Crystal & Case & Theory & Remark & Hill-averaged bulk modulus [GPa] & Shear modulus (Voigt–Reuss–Hill average) [GPa] \\
\hline
polar orthorhombic Pca21 phase of ZrO2 in which aluminum replaces 6.25% of the cations, filling consecutive cation planes normal to c one at a time, and 1.56% of the oxygen atoms are removed for charge balance & Zr30Al2O63 cell at its equilibrium lattice parameters & r²SCAN+rVV10 & not checked against measurements & 197 & 97 \\
polar orthorhombic (Pca21) HfO2 with Se on 1.56% of the anion sites & stress-free, Hf32O63Se cell & r²SCAN+rVV10 & not checked against measurements & 221 & 115 \\
Y,Cl-codoped polar orthorhombic ZrO2 (Pca2₁) with Y on 3.12% of cation sites and Cl on 1.56% of anion sites & fully relaxed, single Zr31YO63Cl SQS & r²SCAN+rVV10 & not checked against measurements & 202 & 105 \\
polar Pca2₁ phase of Hf0.25Zr0.75O2 with 12.5 cat.% Ga and compensating vacancies on 3.12% of O sites & fully relaxed, single Zr21Hf7Ga4O62 SQS & r²SCAN+rVV10 & not checked against measurements; the polar phase is strongly distorted; uncertain, as one strain is very soft & 188 & 80 \\
(Mg, Ta)-codoped t-Hf0.5Zr0.5O2 (P42/nmc) with dopants on 3.12% and 6.25% of cation sites, respectively & fully relaxed, single Zr15Hf14Ta2MgO64 SQS & r²SCAN+rVV10 & not checked against measurements; the tetragonal cell is distorted, and is tetragonal only on average; the atoms moved further after the cell was relaxed, which leaves some stress & 172 & 50 \\
Ti-doped monoclinic Hf0.25Zr0.75O2 (P21/c) with 3.12% of cation sites substituted & fully relaxed, single Zr24Hf7TiO64 SQS & r²SCAN+rVV10 & not checked against measurements & 172 & 94 \\
anion-site S-doped P21/c monoclinic Hf0.5Zr0.5O2 at 1.56% of anion sites & fully relaxed, single Hf16Zr16O63S SQS & r²SCAN+rVV10 & not checked against measurements & 179 & 100 \\
Pca2_1 HfO2:Ca with 3.12% Ca on the cation sublattice and 1.56% compensating plus 3.12% uncompensated V_O on the O sublattice & fully relaxed, single Hf31CaO61 SQS & GGA-PBEsol & not checked against measurements & 207 & 102 \\